Simulation summary

1. SiMe2(NMe2)2 adsorbed on amorphous Al2O3 with 7.2 F per nm², 0.90 intact molecules per nm²: r2SCAN+rVV10 (remark: one small patch, and a learned potential made the glass; the surface is metastable, as it has a lower form) shortest bond from adsorbate N to surface Al 2.10 Å, largest change in Si-N bond length on adsorption 0.098 Å, largest change in C-N bond length on adsorption 0.056 Å, largest change in Si-C bond length on adsorption -0.022 Å
2. CH<sub>3</sub>NH adsorbed on Al/Cu-terminated θ-CuAl<sub>2</sub> (101) slab: rev-vdW-DF2 shortest bond from adsorbate N to surface Al 1.89 Å, shortest bond from adsorbate N to surface Cu 2.08 Å, C-H bond length within the adsorbate 1.10 Å, C-N bond length within the adsorbate 1.48 Å, N-H bond length within the adsorbate 1.02 Å